| Formula | Symmetry | System | Theory | Result |
|---|---|---|---|---|
| Ti2HfN3 | I4/mmm, tetragonal | - | optB88-vdW | ΔH_f -1.95 eV/atom |
| cubic BP | - | applied [110]–[001] shear of +1.12% | SevenNet-l3i5 (machine-learned potential) | strain-induced change in total energy 0.315 meV per atom; shear stress σ_s 0.769 GPa |